Calculated properties

* gaseous Si(tBu)F3, name: (tert-butyl)trifluorosilane: binary-encounter-Bethe (BEB) theory on Hartree-Fock orbitals with an ωB97M-V threshold (remark: not checked against measurements) total electron-impact ionization cross section at 100 eV 14.5 Å², total electron-impact ionization cross section at 200 eV 12.3 Å², total electron-impact ionization cross section at 500 eV 7.59 Å², total electron-impact ionization cross section at 1000 eV 4.70 Å²
* gaseous HfH3(SH), name: trihydrido(sulfanyl)hafnium: binary-encounter-Bethe (BEB) theory on Hartree-Fock orbitals with an ωB97M-V threshold (remark: not checked against measurements; Hartree-Fock's electronic state may differ from DFT's) total electron-impact ionization cross section at 100 eV 8.94 Å², total electron-impact ionization cross section at 200 eV 6.75 Å², total electron-impact ionization cross section at 500 eV 3.82 Å², total electron-impact ionization cross section at 1000 eV 2.29 Å²
* gaseous RuFCl, name: chlorofluororuthenium: binary-encounter-Bethe (BEB) theory on Hartree-Fock orbitals with an ωB97M-V threshold (remark: not checked against measurements; Hartree-Fock's electronic state may differ from DFT's) total electron-impact ionization cross section at 100 eV 8.25 Å², total electron-impact ionization cross section at 200 eV 6.94 Å², total electron-impact ionization cross section at 500 eV 4.29 Å², total electron-impact ionization cross section at 1000 eV 2.66 Å²
* gaseous SOCl2, name: thionyl chloride: binary-encounter-Bethe (BEB) theory on Hartree-Fock orbitals with an ωB97M-V threshold (remark: not checked against measurements) total electron-impact ionization cross section at 100 eV 9.56 Å², total electron-impact ionization cross section at 200 eV 7.70 Å², total electron-impact ionization cross section at 500 eV 4.55 Å², total electron-impact ionization cross section at 1000 eV 2.76 Å²
* gaseous SbH2F, name: fluorodihydridoantimony: binary-encounter-Bethe (BEB) theory on Hartree-Fock orbitals with an ωB97M-V threshold (remark: not checked against measurements) total electron-impact ionization cross section at 100 eV 5.54 Å², total electron-impact ionization cross section at 200 eV 4.39 Å², total electron-impact ionization cross section at 500 eV 2.60 Å², total electron-impact ionization cross section at 1000 eV 1.58 Å²
* gaseous CoBr2, name: cobalt dibromide: binary-encounter-Bethe (BEB) theory on Hartree-Fock orbitals with an ωB97M-V threshold (remark: not checked against measurements; Hartree-Fock's electronic state may differ from DFT's) total electron-impact ionization cross section at 100 eV 10.1 Å², total electron-impact ionization cross section at 200 eV 7.89 Å², total electron-impact ionization cross section at 500 eV 4.69 Å², total electron-impact ionization cross section at 1000 eV 2.88 Å²
* gaseous C2H5Br, name: bromoethane: binary-encounter-Bethe (BEB) theory on Hartree-Fock orbitals with an ωB97M-V threshold (remark: not checked against measurements) total electron-impact ionization cross section at 100 eV 9.29 Å², total electron-impact ionization cross section at 200 eV 7.14 Å², total electron-impact ionization cross section at 500 eV 4.08 Å², total electron-impact ionization cross section at 1000 eV 2.45 Å²
* gaseous SnFCl2, name: dichlorofluorotin: binary-encounter-Bethe (BEB) theory on Hartree-Fock orbitals with an ωB97M-V threshold (remark: not checked against measurements) total electron-impact ionization cross section at 100 eV 9.69 Å², total electron-impact ionization cross section at 200 eV 7.70 Å², total electron-impact ionization cross section at 500 eV 4.53 Å², total electron-impact ionization cross section at 1000 eV 2.75 Å²
* gaseous ZnFI, name: fluoroiodozinc: binary-encounter-Bethe (BEB) theory on Hartree-Fock orbitals with an ωB97M-V threshold (remark: not checked against measurements) total electron-impact ionization cross section at 100 eV 8.05 Å², total electron-impact ionization cross section at 200 eV 6.60 Å², total electron-impact ionization cross section at 500 eV 4.16 Å², total electron-impact ionization cross section at 1000 eV 2.64 Å²
* gaseous WCl5(NH2), name: amidopentachlorotungsten: binary-encounter-Bethe (BEB) theory on Hartree-Fock orbitals with an ωB97M-V threshold (remark: not checked against measurements; Hartree-Fock's electronic state may differ from DFT's) total electron-impact ionization cross section at 100 eV 20.5 Å², total electron-impact ionization cross section at 200 eV 16.2 Å², total electron-impact ionization cross section at 500 eV 9.41 Å², total electron-impact ionization cross section at 1000 eV 5.69 Å²
* gaseous Nb(O)H3, name: trihydridooxoniobium: binary-encounter-Bethe (BEB) theory on Hartree-Fock orbitals with an ωB97M-V threshold (remark: not checked against measurements; Hartree-Fock's electronic state may differ from DFT's) total electron-impact ionization cross section at 100 eV 6.83 Å², total electron-impact ionization cross section at 200 eV 5.51 Å², total electron-impact ionization cross section at 500 eV 3.30 Å², total electron-impact ionization cross section at 1000 eV 2.02 Å²
* gaseous PtCl3, name: platinum trichloride: binary-encounter-Bethe (BEB) theory on Hartree-Fock orbitals with an ωB97M-V threshold (remark: not checked against measurements; Hartree-Fock's electronic state may differ from DFT's) total electron-impact ionization cross section at 100 eV 13.2 Å², total electron-impact ionization cross section at 200 eV 10.5 Å², total electron-impact ionization cross section at 500 eV 6.23 Å², total electron-impact ionization cross section at 1000 eV 3.79 Å²
* gaseous HONO, name: nitrous acid: binary-encounter-Bethe (BEB) theory on Hartree-Fock orbitals with an ωB97M-V threshold (remark: not checked against measurements) total electron-impact ionization cross section at 100 eV 4.38 Å², total electron-impact ionization cross section at 200 eV 3.90 Å², total electron-impact ionization cross section at 500 eV 2.50 Å², total electron-impact ionization cross section at 1000 eV 1.57 Å²
* gaseous VOBr3, name: tribromooxovanadium: binary-encounter-Bethe (BEB) theory on Hartree-Fock orbitals with an ωB97M-V threshold (remark: not checked against measurements; Hartree-Fock's electronic state may differ from DFT's) total electron-impact ionization cross section at 100 eV 14.2 Å², total electron-impact ionization cross section at 200 eV 11.2 Å², total electron-impact ionization cross section at 500 eV 6.55 Å², total electron-impact ionization cross section at 1000 eV 3.97 Å²
* gaseous IrF(CO), name: carbonylfluoroiridium: binary-encounter-Bethe (BEB) theory on Hartree-Fock orbitals with an ωB97M-V threshold (remark: not checked against measurements; Hartree-Fock's electronic state may differ from DFT's) total electron-impact ionization cross section at 100 eV 8.78 Å², total electron-impact ionization cross section at 200 eV 7.58 Å², total electron-impact ionization cross section at 500 eV 4.79 Å², total electron-impact ionization cross section at 1000 eV 2.99 Å²
* gaseous PtOF, name: fluorooxoplatinum: binary-encounter-Bethe (BEB) theory on Hartree-Fock orbitals with an ωB97M-V threshold (remark: not checked against measurements; its ionization threshold is unsure; Hartree-Fock's electronic state may differ from DFT's; a ground state's spin is unsure) total electron-impact ionization cross section at 100 eV 7.24 Å², total electron-impact ionization cross section at 200 eV 6.37 Å², total electron-impact ionization cross section at 500 eV 4.09 Å², total electron-impact ionization cross section at 1000 eV 2.57 Å²